Calculated properties

Formula & Symmetry & System & Theory & Remark & Result \\
\hline
4H-carborundum & - & (O_C–Ga_Si) defect complex, minimum-energy configuration at every charge state & DD-r2SCAN & its two charges lie on unlike sites or axes; not checked against measurements & ε(0/+1) − E_v 2.83 eV; dε(+1/0)/dP, referenced to the VBM 19 meV/GPa; pressure derivative of the (+1/0) level depth below the conduction-band minimum -16 meV/GPa \\
reaction HfBr4* + Si* → HfBr3* + SiBr* on Si-terminated HfSi(210) (axes b < c < a) & - & - & rev-vdW-DF2 & - & r(Hf···Br) of the scissile bond in the transition structure 3.77 Å; Br-Si bond length in the transition state (forming bond) 2.33 Å; magnitude of the imaginary vibrational wavenumber at the saddle point, slab kept rigid 37 cm-1; Bader charge on the adsorbate in the transition state (net) -0.75 e; zero-point energy correction to the forward activation energy 0.00 eV \\
(100)-(2×1) Si0.5Ge0.5 with one Cl on each dimer atom & - & etch step (*Ge)2(*SiCl)GeCl + Cl(g) → Ge-Cl-Si, with the radical bridging the two atoms whose bond has parted (Cl• breaking the Ge-Si dimer bond, from the Ge side), initial-state d(Ge–Cl) = 2.16 Å, d(Ge–Ge) = 2.44, 2.45 Å, d(Ge–Si) = 2.47 Å, 1.22 nm² surface cell & rev-vdW-DF2//r2SCAN+rVV10 & not checked against measurements; one random arrangement of the alloy; without the halogen atom's spin-orbit coupling & adsorption energy before reaction (negative if bound) -0.36 eV \\
adsorbed CH3OH on Al/Ru-terminated RuAl(110) & - & - & rev-vdW-DF2 & this method missed its lab check on binding energies & Gibbs free energy change on adsorption (harmonic) at 200 °C and 10 Pa 0.49 eV; Gibbs free energy change on adsorption (harmonic) at 300 °C and 10 Pa 0.72 eV; Gibbs free energy change on adsorption (harmonic) at 400 °C and 10 Pa 0.95 eV \\
hydrolysis of the Si–N bond in the silicon nitride cluster model SiF3-NHSiH3 by water in aqueous solution & - & in neat water with 2 additional explicit waters, associative route & r2SCAN-D4/SMD//B3LYP-D4 & this method missed its lab check & Gibbs free energy of the third intermediate (adduct) relative to the separated reactants at 25 °C 5.4 kJ mol⁻¹; Gibbs free energy of the fourth transition state (H transfer) relative to the separated reactants at 25 °C 7.5 kJ mol⁻¹; free energy of the adduct INT4 relative to the isolated reactants at 25 °C -25.6 kJ mol⁻¹; G_rel of the product complex (25 °C, reference: infinitely separated reactants) -53.5 kJ mol⁻¹ \\
h-boron nitride & P63/mmc & (Si_B–Mg_B) defect complex, at the measured lattice, charge +1, spin 1/2, about C1 symmetry, nucleus: Mg with 4 N at 1.92 to 2.19 Å, part of the defect, 2.0 Å from the atom with the most spin & PBEsol on HSE06 geometries & - & ²⁵Mg quadrupolar coupling constant C_Q 9.66 MHz; net unpaired spin inside the atomic Voronoi polyhedron 0.006 electrons \\
CH3 adsorbed on Si-terminated CoSi2(111) precovered with 3.4 acac per nm² & - & 1.49 nm² cell, acac: acetylacetonate & optB88-vdW//rev-vdW-DF2 & the same calculation in rev-vdW-DF2 missed its lab check on clean surfaces; the surface itself rearranges; the layer rearranges into a higher form than its reference, and a lower one may exist; the layer has a lower arrangement that the search missed & adsorption energy E_ads (negative = bound) -1.94 eV \\
wurtzite cadmium(II) selenide & P63mc & Pt_i center & r2SCAN+rVV10 with HSE06 band edges & a lower state may be missing & zero-phonon transition energy for electron capture by the q = +1 defect 1.04 eV; structural relaxation energy after a defect of charge +1 captures an electron 0.52 eV; luminescence band width at room temperature for capture of an electron by the defect with charge +1 0.39 eV \\
the aqueous cleavage of the Si-O bond of Si(OSiH3)2F-OSiH3 (a cluster model of SiO2) by water (helped by H3PO4) & - & 3 further explicit waters, etchant at 1 mol/L, associative path & ωB97M-V/C-PCM//B3LYP-D4 & this method missed its lab check & log10 of the per-bond transition state theory rate in s⁻¹ at 25 °C in 1 M etchant 0.4 \\
β-Si3N4(0001) with surface densities of 6.0 nm⁻² for NH2 and 6.0 nm⁻² for NH & - & band of the Si-N stretch of NH bonded to Ru and Si (one mode per cell) at the reacting site after the step N-H* + RuCp2 → N-Ru(C5H5)* + CpH, 1.5 nm² supercell & r2SCAN+rVV10 & not checked against measurements; the product may have lower forms & IR intensity per cell with the field normal to the surface 46 km/mol \\
α-cristobalite SiO2(101) surface with 4.9 single silanol groups per nm² & - & band of the bend of OH bonded to Hf and Si (mixed with the Si-O stretch of OH bonded to Si; bend of OH bonded to Si; the higher in wavenumber of 2 such; 2 modes per cell) at the reacting site before the step Hf-O-H* + GaMe3 → Hf-O-GaMe2* + CH4 (earlier: HfCl4 binds at O-H and loses Cl as HCl, then H2O replaces the grafted group's Cl with OH, releasing HCl (three times)), 1.6 nm² supercell & rev-vdW-DF2 & not checked against measurements & IR intensity per cell with the field normal to the surface 16 km/mol \\
substitutionally S-doped InAlP2 (P-4m2, 3.12% of P sites, 6.8×10²⁰ cm⁻³) & - & ordered alloy, neutral dopants in a periodic supercell, undoped r2SCAN lattice parameters & r²SCAN & not checked against measurements; rough, as the carriers share unlike valleys & mean linear eigenstrain of the cell -0.016 %; Δc/c upon cell relaxation 0.310 %; eigenstrain perpendicular to the c axis -0.179 %; solute lattice expansion coefficient (linear strain per solute number density) -0.24 Å3; calculated bandgap shift caused solely by the dopants' lattice strain -0.018 eV \\
the aqueous conversion of [TiO(C9H7NO)(H2O)4]²⁺ (octahedral, singlet, ligand bound by 1 phenolic O, protonated at ring N) to [Ti(C9H7NO)(OH)2(H2O)3]²⁺ (octahedral, singlet, ligand bound by 1 phenolic O, protonated at ring N) & - & balanced by liquid water; ligand, in any protonation state: 8-hydroxyquinolinate & ωB97M-V/SMD//B3LYP-D4 with 12 explicit outer waters and a learned potential's vibrations & not checked against measurements; unsure by about 10 kJ/mol & ΔG° at 25 °C 8.0 kJ mol⁻¹ \\
bixbyite diindium trioxide & Ia-3 & (Ti_In–N_O) defect complex, q = 0, 6-fold coordinated In site, host In–O bond lengths 2.13–2.23 Å & r²SCAN & such values missed their lab check & O 1s E_B(defective) − E_B(pristine) in the initial-state picture for an atom 2.2 Å from the defect centre 0.04 eV; O 1s E_B(defective) − E_B(pristine) in the initial-state picture for an atom 2.3 Å from the defect centre -0.20 eV; O 1s E_B(defective) − E_B(pristine) in the initial-state picture for an atom 2.4 Å from the defect centre 0.11 eV; O 1s E_B(defective) − E_B(pristine) in the initial-state picture for an atom 2.5 Å from the defect centre 0.08 eV; O 1s E_B(defective) − E_B(pristine) in the initial-state picture for an atom 3.2 Å from the defect centre -0.25 eV; O 1s E_B(defective) − E_B(pristine) in the initial-state picture for an atom 3.5 Å from the defect centre -0.10 eV \\
LaCl3(10-10) & - & reaction La* + 3 Cl* + Htfac(g) → La vacancy + LaCl2(tfac)(g) + HCl(g) (tfac = trifluoroacetylacetonate) at a top La atom (originally bonded to 8 Cl), surface unit cell of 1.96 nm² & r2SCAN+rVV10 & this method missed its lab check on which materials etch & energy of the overall reaction per atom removed 4.39 eV \\
wurtzite GaN & P63mc & interstitial Au, charge +2, spin 1/2, about Cs symmetry, nucleus: Ga with 4 N at 1.88 to 2.22 Å, 1 Au at 2.33 Å and 3 Ga at 2.57 to 2.73 Å, part of the defect, 3.54 Å from the atom with the most spin & HSE06 & the isotropic part lacks core polarization & A_iso(⁶⁹Ga) -6.95 MHz; anisotropic part (A∥ − a_iso)/2 of the ⁶⁹Ga hyperfine interaction -1.12 MHz \\